* SiOSe3 (P3_1, no. 144), oxygen-site nitrogen (N_O): the study of a defect (r²SCAN+rVV10, against HSE06's band edges) mid-gap defect formation energy in the most favourable chemical-potential limit 1.56 eV
* Cs3TaO4 (Pnma, no. 62), interstitial hydrogen (H_i): the study of a defect (r²SCAN, against HSE06's band edges) mid-gap defect formation energy in the most favourable chemical-potential limit 0.36 eV
* alumotantite (AlTaO4), interstitial fluorine (F_i): the study of a defect (r²SCAN, against HSE06's band edges) mid-gap defect formation energy in the most favourable chemical-potential limit 4.13 eV, interstitial incorporation energy of fluorine from its elemental phase, with the Fermi level at the centre of the band gap 1.23 eV
* MgAl2SnN4 (Pc, no. 7), magnesium-site lithium (Li_Mg): the study of a defect (r²SCAN+rVV10, against HSE06's band edges, with one trapped carrier's self-interaction removed) mid-gap defect formation energy in the most favourable chemical-potential limit 1.69 eV
* Mg25Sn2As14 (P1, no. 1), interstitial hydrogen (H_i): the study of a defect (r²SCAN+rVV10, against HSE06's band edges) mid-gap defect formation energy in the most favourable chemical-potential limit 1.05 eV
* Ge3I4Br2 (C2/m, no. 12), iodine-site tellurium (Te_I): the study of a defect (r²SCAN+rVV10, against HSE06's band edges, with one trapped carrier's self-interaction removed) mid-gap defect formation energy in the most favourable chemical-potential limit -0.14 eV
* wurtzite-stannite Cu2ZnGeS4, interstitial hydrogen (H_i): the study of a defect (r²SCAN, against HSE06's band edges) mid-gap defect formation energy in the most favourable chemical-potential limit 1.93 eV
* RuPSe (P21/c), interstitial H: the study of a defect (r²SCAN, against HSE06's band edges) mid-gap defect formation energy in the most favourable chemical-potential limit 1.62 eV